Computed values

strontium thioaluminate (SrAl2S4) in I422, #97 / PBEsol+SOC / c33 127.0 GPa / c44 25.09 GPa / ν_VRH 0.241 / longitudinal sound velocity vl (polycrystalline) 5.098 km s⁻¹ / transverse sound velocity vt of the polycrystalline aggregate 2.980 km s⁻¹ / Debye temperature from elastic constants 347.2 K
Ga2Pd2LuBa in P-3m1, #164 / optB88-vdW / near-Fermi-level density of states (DOS, window half-width ≈ 0.2 eV) 0.702 states/eV per atom